Computed values

Compound & Space group & Method & Result \\
\hline
Ag2NCl3 & C2/m & r2SCAN+rVV10 & average Bader charge of Ag 0.76 e; average Bader charge of N -0.01 e; average Bader charge of Cl -0.50 e \\
C$_{17}$H$_{13}$N & C2/c, monoclinic & r2SCAN+rVV10 & average Bader charge of C 0.03 e; average Bader charge of H 0.06 e; average Bader charge of N -1.32 e \\
BaLaMnNbO$_{6}$ & P1, triclinic & r2SCAN+U & average Bader charge of Ba 1.57 e; average Bader charge of La 2.16 e; average Bader charge of Mn 1.55 e; average Bader charge of Nb 2.80 e; average Bader charge of O -1.35 e \\
ZrRhB$_{4}$ & Pbam, orthorhombic & r2SCAN & average Bader charge of Zr 1.89 e; average Bader charge of Rh -0.18 e; average Bader charge of B -0.43 e \\
FrMnAlF$_{6}$ & Imma, orthorhombic & r2SCAN+U & average Bader charge of Fr 0.96 e; average Bader charge of Mn 1.66 e; average Bader charge of Al 2.64 e; average Bader charge of F -0.88 e \\
Nd$_{3}$Ru$_{2}$Ge$_{2}$ & Pbcm, orthorhombic & r2SCAN & average Bader charge of Nd 1.35 e; average Bader charge of Ru -1.10 e; average Bader charge of Ge -0.92 e \\
TaNi4Al5 & P4/mmm & r2SCAN & average Bader charge of Ta -0.26 e; average Bader charge of Ni -1.94 e; average Bader charge of Al 1.60 e \\
Sc$_{2}$HfRh & Cmcm, orthorhombic & r2SCAN & average Bader charge of Sc 1.33 e; average Bader charge of Hf -0.10 e; average Bader charge of Rh -2.56 e \\
V3As2 & P4/m & r2SCAN & average Bader charge of V 0.92 e; average Bader charge of As -1.37 e \\
KAg(NO$_{3}$)$_{2}$ & P2$_{1}$/c, monoclinic & r2SCAN & average Bader charge of K 0.91 e; average Bader charge of Ag 0.78 e; average Bader charge of N 0.89 e; average Bader charge of O -0.58 e \\
Fe$_{3}$Co$_{2}$ & P4/mmm, tetragonal & r2SCAN & average Bader charge of Fe 0.17 e; average Bader charge of Co -0.26 e \\
YCuSnS3 & Pnma & r2SCAN & average Bader charge of Y 2.02 e; average Bader charge of Cu 0.49 e; average Bader charge of Sn 1.10 e; average Bader charge of S -1.20 e \\